Calculated properties

We ran r²SCAN on Ga3AlP2Sb2 [Pmm2] and found that its lattice constant a is 4.097 angstrom, its unit-cell parameter b is 4.097 angstrom and its length of lattice vector c is 11.63 angstrom.
When the (101) surface of Ta5Fe [P4/mmm] (12.1 Å film) is calculated with HSE, the net spin moment is 0.1 Bohr magnetons per atom.
When the neutral point defect Al_Y (next to 2 Al and 5 Ga) in ordered YGa0.75Al0.25 [Pmm2] (32-atom cell, μi = μi(pure element)) is calculated with DFT-LDA (remark: doubtful: it includes the strain energy of another functional's geometry), the formation enthalpy is 1.9 eV.
When Ag substituting for Zn (4-fold site) in SrAu2Zn2 [Cmme] (1 in 12) is calculated with GGA-PBEsol, the density of states within about 0.4 eV of the Fermi energy is 0.415 states/eV per atom.
We ran r²SCAN on the (110) surface of La5CS4 [I4/m] (12.9 Å film) and found that its density of states within about 0.2 eV of the Fermi energy is 0.432 states/eV per atom.
We ran r²SCAN on a (10-10)-oriented Sc6RhAs2 surface [P-62m] (12.7 Å thin film) and found that its specific surface energy is 0.9 J/m².
When 1T-VS2 is calculated with r2SCAN+D3(BJ), the density of states within about 0.4 eV of the Fermi energy is 0.573 states/eV per atom, the spin polarization near the Fermi level is 67.41 % and the maximum local spin moment is 1.121 Bohr magnetons.
We ran r²SCAN on the point defect Au_Cu in CuAl7 [P4/mmm] (1 of 4 replaced) and found that its lattice constant a is 3.959 angstrom, its length of lattice vector c is 7.893 angstrom, its average bond length at the dopant site (12 nearest neighbors) is 2.811 angstrom and its volume change per atom is 1.177 %.
We ran r²SCAN on the (110) surface of V4WIr5 [P4/mmm] (3.9 Å film) and found that its electron work function is 4.7 eV.
When Mg2Hf3TiO10 [Cm] is calculated with r²SCAN, the mean atomic volume is 13 Å³ per atom.
We ran BLYP on Co substituting for Pd (next to 4 Pd, 3 Zn and 4 Zr) in Zr2Pd4ZnAl [P-3m1] (1 in 16) and found that its density of states within about 0.4 eV of the Fermi energy is 0.595 states/eV per atom.
When a (100)-oriented Pt2AgGa2 surface [P4/mbm] (11.1 Å thin film) is calculated with r²SCAN, the electron work function is 4.9 eV.
We ran GGA-PBEsol on the neutral point defect V_Ru in SrLaRu2Ge2 [P4mm] (calculated in a cell of 24 atoms) and found that its density of states within about 0.4 eV of the Fermi energy is 0.690 states/eV per atom.
When the point defect O_S in Ag2In2STe3 [C2] (1 of 4 replaced) is calculated with HSE (remark: doubtful: it includes the strain energy of another functional's geometry), the substitutional energy is -0.2 eV.
When CuAl6 [R-3] is calculated with WC, the density of states within about 0.4 eV of the Fermi energy is 0.401 states/eV per atom.
We ran rev-vdW-DF2 on the point defect Pd_Au in AuAg2 [Fddd] (1 of 8 replaced) (remark: doubtful: it includes the strain energy of another functional's geometry) and found that its substitutional energy is -0.1 eV.
When a (001)-oriented CoPd2 surface [Immm] (8.1 Å thin film) is calculated with PBEsol+DMFT, the largest long-lived d-shell local moment in the paramagnetic state is 1.891 Bohr magnetons and the largest instantaneous d-electron local moment is 2.000 Bohr magnetons.
We ran GGA-PBEsol on Fe substituting for Bi (site 1 of 2) in La4Bi3Te [I4/mmm] (1 in 12) and found that its density of states within about 0.4 eV of the Fermi energy is 0.371 states/eV per atom.
We ran r²SCAN on a (110)-oriented LiScPdSn surface [F-43m] (4.6 Å thin film) and found that its electron affinity is 2.8 eV.
We ran HSE on the point defect Cu_Hg in ordered Hg0.5Zn0.5Se [I-42d] (1 of 10 replaced) and found that its substitutional energy is 0.9 eV.
When a neutral Ge-on-Mg antisite in antifluorite Mg2Ge [Fm-3m] (24-atom cell, Ge-rich) is calculated with DFT-LDA, the formation enthalpy is 0.8 eV.
We ran PBEsol+DMFT on Fe5AlSi4 [P4/mmm] and found that its largest long-lived d-shell local moment in the paramagnetic state is 0.142 Bohr magnetons, its largest instantaneous d-electron local moment is 1.558 Bohr magnetons and its quasiparticle mass renormalisation is 1.261.
We ran rMS-RPBEl on Cu3Au-type MnPt3 and found that its density of states within about 0.4 eV of the Fermi energy is 0.716 states/eV per atom, its spin polarization near the Fermi level is 25.40 % and its maximum local spin moment is 3.905 Bohr magnetons. In the lab, MnPt3 (Pm-3m) shows an ordered moment of 3.6 μB (Cu3Au type, for Mn, 77 K, neutron diffraction and magnetization).
When Mg2Sc2Pd [I4/mmm] is calculated with GGA-PBEsol, the density of states within about 0.2 eV of the Fermi energy is 0.678 states/eV per atom, the modulus of rigidity (Hill average) is 34.60 GPa, the polycrystalline Young's modulus (Hill) is 87.15 GPa, the stiffness matrix element C11 is 112.3 GPa, the stiffness matrix element C12 is 33.82 GPa and the stiffness matrix element C13 is 45.14 GPa.
We ran r²SCAN on the (001) surface of Sr3GeO [Pnma] (10.6 Å film) and found that its ionization potential is 1.9 eV.
We ran r2SCAN+rVV10 on the point defect P_S in Pb2CdS2Se [I4/mmm] (doped with 5.56% phosphorus) and found that its calculated E_gap (HOMO-LUMO) is 0.000 eV.
When a (11-20)-oriented ordered Mg0.5Zn0.5S surface [P3m1] (7.8 Å thin film) is calculated with PET-OMat-S (machine-learned potential), the specific surface energy is 0.4 J/m².
We ran DFT-LDA on Sc8Ir4ZnIn [C2/m] and found that its density of states within about 0.4 eV of the Fermi energy is 0.681 states/eV per atom.
When a (11-20)-oriented BaTiF6 surface [R-3m] (14.8 Å thin film) is calculated with HSE, the calculated band gap is 6.8 eV.
We ran r2SCAN+rVV10 on the neutral point defect O_i in KCrS2 [R3m] (28-atom cell, μi = μi(pure element)) and found that its formation enthalpy is -1.1 eV.
We ran DFT-LDA on a (110)-oriented CaMgYZn surface [P4mm] (12.6 Å thin film) and found that its electron work function is 3.3 eV.
We ran r2SCAN+D3(BJ) on LaYO4 [Cm] and found that its electron band mass is 1.29 m_0.